{"compound": "Ta2Nb2AsP3", "space_group": "C2", "method": "PET-OMAD-S (machine-learned potential)", "formation energy [eV per atom]": -0.96}